Simulation summary

MgCr5S8 (space group I-4m2)
functional: DFT (r2SCAN)
energy of formation: -1.1 eV/atom

Mg3SrSiN4 (space group I41/a)
functional: DFT (r2SCAN)
strongest infrared line: 736 cm-1
strongest infrared line's intensity: 1191 km/mol
total infrared intensity: 8540 km/mol
highest polar longitudinal frequency: 861 cm-1

monoclinic LiVO3 (space group C2/c), electrons
functional: r²SCAN + spin-orbit coupling
remark: The electrons are so heavy that they may hop rather than move in bands, which the calculation assumes
Seebeck coefficient at 600 K (doping 1e+18 per cm³): -812 μV/K
Seebeck coefficient at 600 K (doping 1e+19 per cm³): -613 μV/K
Seebeck coefficient at 600 K (doping 1e+20 per cm³): -415 μV/K
Seebeck coefficient at 600 K (doping 1e+21 per cm³): -220 μV/K

monoclinic indium germanate, 1s core orbital of oxygen, reference: IrO2, in space group 136
functional: DFT (r2SCAN)
binding energy from the valence band top: 528.39 eV
binding energy shift: -1.61 eV
initial state part of the shift: -3.53 eV
screening part of the shift: 1.92 eV

CrMnO3 (space group P-1)
functional: r²SCAN+U
mean on site force constant (Mn): 295 N/m
mean on site force constant (Cr): 342 N/m
mean on site force constant (O): 222 N/m

Y3NdS6 (space group P21/m)
functional: DFT (r2SCAN)
static permittivity: 15

LaVO4 (lanthanum vanadate) (space group P21/c), valence-band holes
functional: HSE06 + spin-orbit coupling
Seebeck coefficient at 300 K (doping 1e+18 per cm³): 658 μV/K
Seebeck coefficient at 300 K (doping 1e+19 per cm³): 461 μV/K
Seebeck coefficient at 300 K (doping 1e+20 per cm³): 269 μV/K
Seebeck coefficient at 300 K (doping 1e+21 per cm³): 112 μV/K

spinel MgRh2O4 (space group Fd-3m)
functional: DFT (r2SCAN)
highest polar longitudinal frequency: 645 cm-1